We ran HSE on CuYTe2 (P3m1) and found that its calculated E_g (direct) is 2.13 eV.